DFT results

Sb2SeTe2 [R3m, no. 160] was studied in PBE+D3(BJ), where its energy relative to the C2/m structure equals -19.68 meV/atom.